Computed values

CAM-B3LYP gives RbFeGaF6 [P312] a calculated energy separation between the highest filled and lowest empty states of 6.851 eV and a largest atomic spin magnetic moment of 3.627 μ_B. PBEsol gives K2Cd2F2BrCl3 [Pm] a CBM effective mass of 0.47 m0. PBEsol gives intermetallic Mn$_{4}$Co$_{8}$Sn$_{3}$Pb [Pm$\bar{3}$m, no. 221] a mean atomic volume of 13.0 Å³ per atom. PBEsol predicts that FrLiPo [P4/nmm, no. 129] has a mean atomic volume of 37.4 Å³ per atom. HSE03 gives a 2D sheet of HfS$_{2}$Cl$_{2}$ a calculated largest spacing between adjacent energy levels near the Fermi level of 2.575 eV and a calculated energy separation between the highest filled and lowest empty states of 2.575 eV. PBEsol gives intermetallic Sc$_{6}$Ag$_{5}$Sn [Immm, no. 71] a density of states within about 0.4 eV of the Fermi energy of 1.001 states/eV per atom, an arithmetic mean of the Voigt and Reuss shear moduli of 31.56 GPa, an E$_{Hill}$ of 84.74 GPa, a ν$_{H}$ of 0.342, a longitudinal sound speed in the polycrystalline material of 4.505 km/s and a polycrystalline shear wave velocity of 2.205 km/s. PBEsol+D3(BJ)-ATM gives a (100) film of Zr2AlSi2 (about 8 Å thick (on the ordered crystal's own axes), with Ga for the outermost Al) a density of states within about 0.2 eV of the Fermi energy of 0.536 states/eV per atom. r2SCAN+D3(BJ) gives S-site Sb in ordered GaSe$_{0.5}$S$_{0.5}$ [R3m, no. 160] (1 out of 7) a ΔE$_{sub}$ of 2.20 eV. PBEsol gives the (110) surface of SrWGaO5 [C2/c] (10.3 Å film) a density of states within about 0.2 eV of the Fermi energy of 0.270 states/eV per atom. LDA predicts that Mg-site Pb (next to 3 Mg, 3 Sn and 8 Y) in intermetallic Mg$_{3}$Y$_{4}$Sn [R$\bar{3}$m, no. 166] (1 out of 12) (remark: doubtful: it includes the strain energy of another functional's geometry) has a ΔE$_{sub}$ of -1.17 eV. r²SCAN predicts that the (11$\bar{2}$0) face of Ga$_{3}$AlPAs$_{3}$ [P3m1, no. 156] (4.0 Å slab) has an ionization potential (IP) of 5.86 eV. HSE06 gives intermetallic TaIr$_{2}$Ga [P4/mmm, no. 123] a density of states within about 0.4 eV of the Fermi energy of 0.334 states/eV per atom. HSEsol predicts that the (110) face of intermetallic MgTiTa [P4/nmm, no. 129] (4.6 Å slab) has a workfunction of 3.99 eV. r2SCAN+D3(BJ) gives K$_{4}$Ba$_{4}$Hg$_{4}$Bi$_{3}$Sb [P$\bar{4}$3m, no. 215] an orientationally averaged effective hole mass (harmonic average) of 0.311 m0. PET-OMat-S (machine-learned potential) gives intermetallic MgZn$_{3}$La$_{4}$Sn$_{4}$ [C2/m, no. 12] a mean atomic volume of 27.3 Å³ per atom. PBEsol predicts that V4C2PS [P-6m2] has a unit-cell parameter a of 3.052 angstrom, a lattice parameter c of 10.74 angstrom, a D$_{calc}$ of 5.573 g/cc, a mean nearest-neighbour (NN) spacing of 2.136 angstrom and a shortest interatomic distance d$_{min}$ of 2.040 angstrom. r2SCAN+D3(BJ)-ATM gives Ti-site In (site 2 of 3) in lithium titanium oxide Li$_{2}$Ti$_{6}$O$_{13}$ [C2/m, no. 12] (1 out of 12) a total spin magnetic moment of the cell of 1 μ_B and a largest atomic spin magnetic moment of 0.647 μ_B. PET-OMAD-S (machine-learned potential) predicts that Si-site Sb (next to 4 Si) in ordered Sn$_{0.125}$Ge$_{0.25}$Si$_{0.625}$ [I$\bar{4}$2m, no. 121] (1 out of 25) has a ΔE$_{sub}$ of 0.81 eV. BEEF-vdW gives Zn-site In in intermetallic Sr$_{3}$Pt$_{7}$Zn$_{2}$ [C2/m, no. 12] (1 out of 6) a density of states within about 0.4 eV of the Fermi energy of 0.454 states/eV per atom. r²SCAN predicts that Al4PAs3 [P3m1] has a unit-cell parameter a of 3.971 angstrom and a lattice parameter c of 13.05 angstrom. LDA predicts that intermetallic VWRh$_{4}$ [P2/m, no. 10] has a density of states within about 0.4 eV of the Fermi energy of 0.965 states/eV per atom. r2SCAN+SOC gives Ca2Pd3Sb2 [C2/m] a density of states within about 0.4 eV of the Fermi energy of 0.385 states/eV per atom. PBEsol+DMFT predicts that the magnesium rhodium silicide Mg$_{2}$RhSi [P6$_{3}$/mmc, no. 194] has a maximum long-time d-shell magnetic moment in the paramagnetic phase of 0.033 μ_B, a max. d-shell μ$_{inst}$ of 1.040 μ_B and a quasi-particle mass in units of the bare band mass of 1.026. EAM (force field) predicts that the (100) surface of FeNi4Al [C2/m] (7.6 Å film) has a surface energy σ of 1.80 J/m2. r²SCAN gives HfH$_{2}$Se$_{2}$ [C2/m, no. 12] a ΔH$_{f}$ of -0.92 eV/atom. LDA predicts that the (10$\bar{1}$0) face of intermetallic U$_{2}$Ni$_{3}$Al [P6$_{3}$/mmc, no. 194] (4.5 Å slab) has a calculated E$_{gap}$ of 0.00 eV. HSE03 gives a neutral Ru vacancy defect (6-fold site) in hafnium ruthenium silicide Hf$_{4}$Ru$_{7}$Si$_{6}$ [Im$\bar{3}$m, no. 229] (simulation box of 34 atoms) a density of states within about 0.4 eV of the Fermi energy of 0.506 states/eV per atom. r2SCAN+SOC gives the (10$\bar{1}$0) face of scandium copper germanide ScCuGe [P$\bar{6}$2m, no. 189] (5.6 Å slab) a density of states within about 0.2 eV of the Fermi energy of 0.395 states/eV per atom. r2SCAN+D3(BJ) predicts that the (11$\bar{2}$0) face of intermetallic Sr$_{2}$RhGa [R3m, no. 160] (4.3 Å slab) (remark: doubtful) has a density of states within about 0.2 eV of the Fermi energy of 0.656 states/eV per atom. r2SCAN+rVV10 gives Al-site Zn in intermetallic HfFePtAl [F$\bar{4}$3m, no. 216] (1 out of 8) a density of states within about 0.4 eV of the Fermi energy of 0.562 states/eV per atom, a spin polarization around the Fermi energy of 6.29 %, a total spin magnetic moment of the cell of 7.409 μ_B and a largest atomic spin magnetic moment of 1.340 μ_B. LDA+SOC gives the (110) face of cesium sodium scandium hydride Cs$_{2}$NaScH$_{6}$ [Fm$\bar{3}$m, no. 225] (12.5 Å slab) an electron affinity (EA) of 2.73 eV. HSE12s predicts that a (100) surface slab of intermetallic Ni$_{2}$AuZn (film thickness ~8 Å, plane indexed on the ordered lattice, Pt replacing the outermost Au atoms) has a total magnetic moment per atom of 0.49 μB per atom.